Simulation summary

At the r2SCAN on HSE06 geometries level, the hydrogen–boron complex (H_i–B_Si) in alpha-quartz silica (charge -1, spin 1/2, about C1 symmetry, nucleus: O with 2 Si at 1.61 Å, 2.43 Å from the atom with the most spin) (remark: this charge is never the stable one; in a test radical the isotropic part was over 25% off the all-electron value) shows a ¹⁷O A_iso of -14.6 MHz and a ¹⁷O anisotropic hfi parameter (A∥ − a)/2 of -4.01 MHz.